First-principles data

Nb6Ba11S28 [P1, triclinic] was studied in r2SCAN+rVV10, where its elastic modulus c11 equals 67.3 GPa, its elastic modulus c12 equals 29.5 GPa, its elastic modulus c13 equals 25.6 GPa, its elastic modulus c22 equals 71.4 GPa, its elastic modulus c23 equals 27.1 GPa and its elastic modulus c33 equals 100 GPa.
Within r2SCAN meta-GGA, B2 MgTm is found to have an elastic modulus c11 of 61.7 GPa, an elastic modulus c12 of 39.3 GPa and an elastic modulus c44 of 49.8 GPa.
Within r2SCAN meta-GGA, NbIrSn [F-43m] is found to have an elastic modulus c11 of 284 GPa, an elastic modulus c12 of 139 GPa and an elastic modulus c44 of 82.3 GPa.
Within r2SCAN meta-GGA, Ca3Ni2Si4 [C2/m] is found to have an elastic modulus c11 of 111 GPa, an elastic modulus c12 of 47.3 GPa, an elastic modulus c13 of 45.8 GPa, an elastic modulus c22 of 146 GPa, an elastic modulus c23 of 70.9 GPa and an elastic modulus c33 of 99.4 GPa.
Within r2SCAN meta-GGA, Rh6LaSiAs3 [P-6m2, hexagonal] is found to have an elastic modulus c11 of 309 GPa, an elastic modulus c12 of 130 GPa, an elastic modulus c13 of 150 GPa, an elastic modulus c33 of 276 GPa and an elastic modulus c44 of 63.6 GPa.
Zr6MoRu5 [Cmmm] was studied in r2SCAN meta-GGA, where its elastic modulus c11 equals 292 GPa, its elastic modulus c12 equals 165 GPa, its elastic modulus c13 equals 102 GPa, its elastic modulus c22 equals 291 GPa, its elastic modulus c23 equals 104 GPa and its elastic modulus c33 equals 354 GPa.
CuC4N10H10Br2 [P-1, triclinic] was studied in r2SCAN+rVV10, where its elastic modulus c24 equals -1.8 GPa, its elastic modulus c25 equals 4.7 GPa, its elastic modulus c26 equals -6.8 GPa, its elastic modulus c34 equals -8.5 GPa, its elastic modulus c35 equals -5.4 GPa and its elastic modulus c36 equals 2.9 GPa.
Within r2SCAN+U, Mn9Ca2O13 [P-1, triclinic] is found to have an elastic modulus c24 of -4.4 GPa, an elastic modulus c25 of 5.1 GPa, an elastic modulus c26 of -22.3 GPa, an elastic modulus c34 of 3.4 GPa, an elastic modulus c35 of 10.2 GPa and an elastic modulus c36 of -9.2 GPa.